Calculated properties

monolayer MoS$_2$ with Cl substituting for S at 1.4 per nm², recoil ejection of MoCl from the surface, kick along the outward normal to the group MoCl as a whole with ligands that it shared with its neighbours, which has 5 Mo-S and 2 Cl-Mo bonds to the surface and whose Mo lies 1.77 Å below the highest atom, 1.40 nm² cell at 0 K, one trajectory after a recoil of 15.32 eV | r2SCAN molecular dynamics | greatest force pulling the MoCl back 10.52 eV/Å | rise of the MoCl at the greatest force 0.65 Å | angle of its flight from the normal (as the MoCl comes clear) 48 degrees | kinetic energy of its lateral motion (as the MoCl comes clear) 0.80 eV | kinetic energy of its rotation and vibration (as the MoCl comes clear) 0.04 eV | kinetic energy of the slab (as the MoCl comes clear) 2.09 eV